Q: What does optB88-vdW//rev-vdW-DF2 give for the reaction CH2CHCH2* + O* → CH2CHCH* + OH* on Rh(211) (remark: not checked against measurements)?
A: The ΔEr (each adsorbed species calculated separately) is 0.23 eV.

Q: What does RPBE on r²SCAN geometries give for Mo-site vacancy in a-MoN (mean over sites) (remark: not checked against measurements; a learned potential made the glass; sites were chosen for an easy hop of the host's atom)?
A: The migration barrier for a neighbouring Mo atom jumping into the vacancy is 1.25 eV.

Q: What does r²SCAN+rVV10 give for the reaction MoO2Cl2 → MoO2Cl* + Cl* on bare tetragonal W2N(001), of the β-Mo2N type (1.46 nm² cell) (remark: the slab has a lower form)?
A: The transition-state Bader charge of the reacting Mo atom is 1.40 e and the transition-state Bader charge of the reacting Cl atom is -0.65 e.

Q: What does r2SCAN give for a freestanding 1.71 nm (0001) film of ruthenium [No. 194] (8 atomic layers, with 7.9 O atoms/nm² adsorbed in an ordered layer on the top face) (remark: not checked against measurements)?
A: The energy of adsorption per oxygen atom from 1/2 O2, negative when bound, neglecting zero-point vibrations is -2.83 eV.

Task: estimate the LAK on r²SCAN geometries result for a Zn atom (bonded to 4 O; 2.95 Å from the defect) at an O vacancy (charge 0; the missing O was bonded to 1 Ga and 2 Zn; nearest metals Ga at 1.6 Å, Zn at 1.7 Å, Zn at 2.1 Å, Zn at 2.9 Å and Ga at 3.0 Å) in low-density a-InGaZnO4 model with ρ = 5.24 g·cm⁻³ (remark: such values missed their lab check; a learned potential made the glass; includes a lasting rearrangement of the glass).
Answer: ⁶⁷Zn quadrupole coupling constant (C_Q) -15.7 MHz

Q: What does harmonic transition-state theory on optB88-vdW//rev-vdW-DF2 give for the reaction CoCp2* + O* → Co(cyclo[CCHCHCHCH])(Cp)* + OH* on Co(0001) (remark: the same calculation in rev-vdW-DF2 missed its lab check on barriers)?
A: The common logarithm of the rate constant of the forward reaction in s⁻¹ per site, at 200 °C and unit coverages is 4.1, the common logarithm of the rate constant of the forward reaction in s⁻¹ per site, at 300 °C and unit coverages is 5.6, the common logarithm of the rate constant of the forward reaction in s⁻¹ per site, at 400 °C and unit coverages is 6.6 and the log10 kb (s⁻¹ per site, unit coverages) at 300 °C is -4.7.

Q: What does r²SCAN+rVV10 give for initially bare Si0.5Ge0.5(100), with buckled dimers (p(2×2)), after adsorbing 4.9 F per nm² (1.23 nm² cell) (remark: a rebuilt layer, which a real surface needn't reach; one random arrangement of the alloy; this method missed its lab check on level shifts)?
A: The change in the vacuum level from the unmodified surface, with potentials aligned deep in the slab is 0.74 eV.

Q: What does PBEsol ΔSCF on r²SCAN+rVV10 geometries give for an N atom (in C6H18HfN3; bonded to 2 C and Hf; one of 3 alike) of the adsorbed product of the step O-H* + HfCp(NMe2)3 → O-Hf(NMe2)3* + CpH on OH-terminated α-cristobalite SiO2(101) bearing 4.9 single Si–OH groups per square nanometer (coverage 0.61 per nm²) (remark: not checked against measurements; the product may have lower forms)?
A: The shift in N 1s core-electron binding energy (CEBE) from N coordinated to 2 C and one Hf in an isolated HfCp(NMe2)3 molecule is 0.12 eV.

Task: estimate the r2SCAN result for selenium diffusion along the Σ5 (310)[001] symmetric tilt grain boundary in fcc silver (remark: this method missed its lab check; may depend on the cell's width).
Answer: Se interstitial(cy) migration barrier along [001] 0.35 eV

Q: What does rev-vdW-DF2 give for Ta(NH2)Br* on the N-terminated ε-TaN(10-11) surface?
A: The net adsorbate charge (Bader partitioning of the electron density) is 0.47 e, the adsorbate-induced work function change, one adsorbate per 1.12 nm² is 0.14 eV and the maximum harmonic vibrational wavenumber of the adsorbate is 3415 cm^-1.

Task: estimate the ωB97M-V/SMD//B3LYP-D4 result for the aqueous wet-etch step in which water, with help from H3PO4, breaks the Si-O bond of the low-k OSG model Si(CH3)(OH)2-OSiH3 (3 further explicit waters, etchant at 1 mol/L, associative path) (remark: this method missed its lab check).
Answer: electronic energy of the reactant complex relative to the isolated reactants -49.6 kJ mol⁻¹, electronic energy of the first saddle point (Si–O bond formation) measured from the separated reactants 12.7 kJ mol⁻¹, E_elec rel. to isolated reactants (INT, adduct) 12.0 kJ mol⁻¹, relative electronic energy of TS2 (Si–O scission with 2 H transfers, separated reactants = 0) 41.0 kJ mol⁻¹ and electronic energy of the product complex relative to the isolated reactants -25.0 kJ mol⁻¹

Q: What does r²SCAN+rVV10 give for a surface Ir atom (bonded to 9 Ir, and to C of the adsorbate; 1.1 Å below the adsorbate-free surface's top heavy atom) beside intact adsorbed CO on Ir(111), with a quarter layer of O in fcc hollows (2×2) (coverage 0.98 per nm²)?
A: The smallest bonded Ir–Ir distance is 2.73 Å, the max. Ir-Ir bond distance is 2.84 Å and the iridium–carbon bond distance to the adsorbate is 1.84 Å.

Task: estimate the ωB97M-V//ωB97X-D3(BJ) result for the unimolecular dissociation pathway ZrCl3(OCH2CF3)⁻ → OCH2CF3⁻ + ZrCl3 in vacuum (remark: not checked against measurements).
Answer: energy of dissociation at 0 K 3.87 eV

Q: What does rev-vdW-DF2 give for the cobalt monosilicide(100) surface [No. 198] (outer planes as cut: Co/Si/CoSi/Co at depths of 0.0/0.1/0.9/2.2 Å) (remark: not checked against measurements)?
A: The E_vac − EF is 4.8 eV.
In experiments on CoSi (P213), the work function is 4.87 eV (polycrystal).

Task: estimate the HSE06 result for a V_O defect in the TiN(001)–a-Al2O3–TiN(001) sandwich (2.2 Å from the electrode's outer plane at interface 1, at a site bonded to 3 Al + 1 Ti, 8.6×10¹³ per cm²) (remark: one site in one model).
Answer: number of electrons transferred from the defect to the electrode (Bader) 0.16

Q: What does HSE06 give for Mn on Si's site in diamond cubic Si [Fd-3m] (charge 0, spin 3/2, about C3v symmetry, nucleus: Si with 4 Si at 2.33 to 2.36 Å, 3.96 Å from the atom with the most spin, mean of 3 alike) (remark: may be spin-contaminated; the isotropic part lacks core polarization)?
A: The Si-29 contact hyperfine constant is -7.38 MHz and the axial component b of the ²⁹Si hyperfine tensor (A∥ = a + 2b) is -0.89 MHz.

Task: estimate the rev-vdW-DF2 result for W-site Au in free-standing 2H-WS2 single layer (remark: such values missed their lab check).
Answer: (+1/0) thermodynamic transition level above the valence band edge 0.35 eV, (+1/0) thermodynamic transition level below the conduction band edge 1.52 eV, vacuum-referenced (+1/0) charge transition level -5.58 eV, (0/-1) thermodynamic transition level above the valence band edge 1.22 eV, (0/-1) thermodynamic transition level below the conduction band edge 0.64 eV and vacuum-referenced (0/-1) charge transition level -4.71 eV

Task: estimate the LAK on r²SCAN geometries result for a Ga atom (neighbours O at 1.80, 1.86, 1.89, 1.90 and 2.17 Å; nearest metal Zn at 2.84 Å; 2.58 Å from the defect) at interstitial H (charge 0; as H on metal; nearest metals Zn at 1.8 Å, Ga at 2.6 Å, Ga at 2.7 Å, Ga at 2.9 Å and Zn at 3.1 Å) in amorphous 2:3:1 indium-gallium-zinc oxide (remark: a learned potential made the glass; the isotropic part lacks core polarization; this form is never the stable one in HSE06).
Answer: ⁶⁹Ga isotropic hyperfine coupling constant -30.7 MHz, ⁶⁹Ga hyperfine tensor eigenvalue closest to zero -29.7 MHz, ⁶⁹Ga HFC tensor principal value of intermediate magnitude -31.2 MHz and largest-magnitude principal value of the ⁶⁹Ga hyperfine tensor -31.4 MHz

Task: estimate the r2SCAN result for the O–vacancy complex (ON–VSi) in disilicon dinitride oxide [No. 36] (in its lowest form at each charge) (remark: not checked against measurements).
Answer: relaxation volume for q = +1, EF at the VBM -11.8 Å³, relaxation volume for q = +1, EF at the CBM -1.1 Å³, slope of defect formation energy vs. (001) biaxial tensile strain, charge state +1, Fermi level at VBM 306 meV/% and strain coefficient of the formation energy for uniaxial stress along [100], tension positive, charge state q = +1, EF = VBM 104 meV/%

Q: What does CCSD(T)//ωB97X-D3(BJ) give for dissociative electron attachment to gas-phase CF2ICF2I yielding CF2I⁻ + CF2I (parent molecule: tetrafluoro-1,2-diiodoethane) (remark: not checked against measurements)?
A: The minimum energy thermochemically required for the reaction at 0 K is 1.19 eV.

Q: What does r²SCAN with spin–orbit coupling give for WCoP [No. 62] (r2SCAN structure, axes b < a < c)?
A: The ballistic-limit conductance per cross-sectional area, current crossing the (111) plane is 0.348 ×10¹⁵ S/m².

Q: What does r²SCAN+rVV10//rev-vdW-DF2 give for the reaction COOH* → CO2* + H* on Ni-terminated δ-Ni2Si(100) (axes b < a < c) (remark: not checked against measurements)?
A: The ΔEr (each adsorbed species calculated separately) is 0.00 eV.

Task: estimate the HSE06 + Boltzmann transport with a constant relaxation time result for Cs5Hg19 [No. 87] (r2SCAN structure) (remark: the same calculation in r2SCAN missed its lab check on Hall coefficients for a constant mean free path).
Answer: normal Hall coefficient at 295 K (low field along a, negative for n-type conduction) -38.5 ×10⁻¹⁰ m³/C, ordinary Hall coefficient R0 in the low-field limit (T = 295 K, H ∥ c, negative for electrons) -23.7 ×10⁻¹⁰ m³/C and ordinary RH at 295 K (low-field limit, directional average, negative if electron-like) -33.6 ×10⁻¹⁰ m³/C

Q: What does DD-PBE0 on HSE06 geometries give for the Cl–H complex (Cl_O–H_i) in corundum (alumina) (charge +1, spin 1/2, about C1 symmetry) (remark: this charge is never the stable one)?
A: The total net spin on aluminum atoms is 0.02 electrons, the total net spin on chlorine atoms is 0.00 electrons, the total net spin on hydrogen atoms is 0.65 electrons and the total net spin on oxygen atoms is 0.33 electrons.

Task: estimate the r²SCAN-D4//ωB97X-D3(BJ) result for the gas-phase dissociative ionization e⁻ + ZrCl4(NHMe2) → ZrCl3(NHMe2) + Cl⁺ + 2 e⁻ (remark: not checked against measurements).
Answer: minimum energy thermochemically required for the reaction at 0 K 17.78 eV

Q: What does HSE06 give for W-substitutional Si in freestanding ML WSi2N4 (remark: may be a broken-symmetry spin state; such sites, shapes and spins missed their lab check)?
A: The overall spin moment when the charge is 0 is 0.0 μ_B.

Q: What does LAK give for B2 ScRu (r2SCAN structure)?
A: The resistivity–mean free path product, constant-λ approximation is 6.72 ×10⁻¹⁶ Ω m².

Task: estimate the PBEsol result for tetragonal (P42/nmc) HfO2 co-doped with Gd on 6.25% and Sc on 6.25% of the cation sites, with compensating vacancies on 3.12% of the O sites (stress-free, one quasi-random Hf28Gd2Sc2O62 cell) (remark: the same calculation in r2SCAN+rVV10 missed its lab check; the tetragonal cell is distorted, and is tetragonal only on average).
Answer: mean static relative permittivity at constant strain 27.0, smallest principal value of εr^S (static) 23.1, middle principal static relative permittivity at fixed strain 27.2 and maximum principal value of the clamped static dielectric tensor (constant strain) 30.9

Q: What does ωB97X-D3(BJ) give for the reactant complex of the gas-phase oxidative addition Rh(C2H4)Cp + HI → RhH(C2H4)CpI (singlet)?
A: The S − ΣS(free reactants) at 298 K, 1 bar is -137.4 J/(mol K) and the Hirshfeld fragment charge (first reactant) is -0.16 e.

Q: What does r²SCAN + T-matrix and Boltzmann transport give for a Pt substitutional on Al (PtAl) in wurtzite aluminum nitride [No. 186] (charge -3, Pt relaxed off the site, no free-carrier scattering, 1e20 defects/cm³, 300 K, relaxation-time approximation) (remark: this method missed its lab check on dopants that give free carriers; the defect's scattering is probably a little low)?
A: The phonon frequency at 50% cumulative lattice thermal conductivity is 6.2 THz and the MFP at the 50% point of the phonon thermal conductivity accumulation function is 39 nm.

Q: What does CCSD(T)//ωB97X-D3(BJ) give for the gas-phase dissociative ionization e⁻ + ZnMe2(PH3) → ZnMe2⁺ + PH3 + 2 e⁻ (remark: not checked against measurements)?
A: The minimum energy thermochemically required for the reaction at 0 K is 9.07 eV.

Q: What does PBEsol ΔSCF on r²SCAN+rVV10 geometries give for a surface O atom (bonded to 3 Mo, and to Ru of the adsorbate; 0.1 Å above the adsorbate-free surface's top heavy atom) beside reacted tricarbonyl(2,3-dimethylbutadiene)ruthenium (split into C8H10O2Ru (on Mo and O) and CO (on Mo)) on half-monolayer (2×1) phase of O in triply coordinated sites on Mo(110) (coverage 0.89 per nm²) (remark: its lab check passed, but had no case like this; other products may be lower)?
A: The O 1s core-level binding energy relative to EF (calibrated against one experimental peak) is 530.78 eV.